Computed values

Ta<sub>2</sub>Si(1 0 1) surface (space group I4/mcm, no. 140), t<sub>film</sub> = 7.9 Å; DFT-PBE; average distance from each atom to its closest neighbor 2.585 Å; distance between the top and bottom atomic planes of the slab 6.289 Å; closest atom–atom distance 2.500 Å
Sn2STe (space group Cm), (010) surface, 6.4 Å film; DFT-PBEsol; average distance from each atom to its closest neighbor 2.680 Å; distance between the top and bottom atomic planes of the slab 4.452 Å; closest atom–atom distance 2.439 Å
Hf<sub>2</sub>InC MAX phase(10-10) surface (space group P6<sub>3</sub>/mmc, no. 194), t<sub>film</sub> = 11.5 Å; DFT-PBE; average distance from each atom to its closest neighbor 2.453 Å; distance between the top and bottom atomic planes of the slab 10.49 Å; closest atom–atom distance 2.179 Å
SiO<sub>2</sub>(1 1 0) surface (space group C222<sub>1</sub>, no. 20), t<sub>film</sub> = 4.4 Å; DFT (r2SCAN); average distance from each atom to its closest neighbor 1.623 Å; distance between the top and bottom atomic planes of the slab 2.233 Å; closest atom–atom distance 1.604 Å
ordered W<sub>0.75</sub>Mo<sub>0.25</sub>(0 1 0) surface (space group Immm, no. 71), t<sub>film</sub> = 6.8 Å; DFT-PBE; average distance from each atom to its closest neighbor 2.693 Å; distance between the top and bottom atomic planes of the slab 4.355 Å; closest atom–atom distance 2.691 Å
Pb<sub>3</sub>CdTe<sub>4</sub>(11-20) surface (space group R-3m, no. 166), t<sub>film</sub> = 6.7 Å; DFT-PBEsol; average distance from each atom to its closest neighbor 2.939 Å; distance between the top and bottom atomic planes of the slab 4.543 Å; closest atom–atom distance 2.711 Å
Li<sub>3</sub>Ag(1 1 0) surface (space group Fm-3m, no. 225), t<sub>film</sub> = 4.5 Å; DFT-PBEsol; average distance from each atom to its closest neighbor 2.730 Å; distance between the top and bottom atomic planes of the slab 2.994 Å; closest atom–atom distance 2.714 Å
RuIrGaAl(1 1 0) surface (space group P4mm, no. 99), t<sub>film</sub> = 6.3 Å; DFT-PBEsol; average distance from each atom to its closest neighbor 2.552 Å; distance between the top and bottom atomic planes of the slab 4.544 Å; closest atom–atom distance 2.519 Å